DFT results

DFT-r2SCAN gives the barium neodymium indium oxide BaNdInO4 [P21/c, No. 14] an electron effective mass me* at 18° to [101] of 0.33 m_0, an electron effective mass me* at 13° to [10−1] of 0.40 m_0 and an effective electron mass in the b direction of 0.41 m_0.

DFT-r2SCAN predicts that the tantalum niobium iridium germanide TaNbIr2Ge2 [Pm, No. 6] has a conduction-band effective mass normal to the (001) plane of 0.25 m_0, an effective electron mass in the b direction of 0.34 m_0 and an electron effective mass along a of 0.34 m_0.